DFT results

1. freestanding ZrO2 membrane with (011) faces and 8 cation layers, derived from the polar oIII polymorph (Pca2_1), polar axis ∥ c, 1×2 cell (76 Å²), F⁻ added on the (+) face and O→F substitution on the (−) face, 3 each per cell: r2SCAN+rVV10 (remark: not checked against measurements; includes the effect of the field from its faces' net charge; it may have no barrier to the lower form; only metastable) excess energy normalised to surface area, averaged over both sides, taking the crystal and free HF and H2O at 0 K as zero 0.856 J m⁻², energy measured from bulk monoclinic (P21/c) and reservoirs of free HF and H2O at 0 K 287.4 meV per cation, E_rel with respect to the lowest minimum located for this film 2 meV per cation